DFT results

At the transition-state theory on rev-vdW-DF2//r2SCAN+rVV10 level, the reaction Si-H* + AcOH → Si-OAc* + H2 (AcOH = acetic acid) on silicon (100) surface, 2×1 dimer reconstruction, with one hydrogen atom on each dimer atom (cell footprint 1.18 nm², gas pressure set to 10 Pa) (remark: this method missed its lab check on sticking probabilities) shows a log10(r_net / s⁻¹) per site at 150 °C, competing reactions neglected of -8.0, a log10(r_net / s⁻¹) per site at 250 °C, competing reactions neglected of -6.5, a log10(r_net / s⁻¹) per site at 350 °C, competing reactions neglected of -5.4 and a log10(r_net / s⁻¹) per site at 450 °C, competing reactions neglected of -4.6.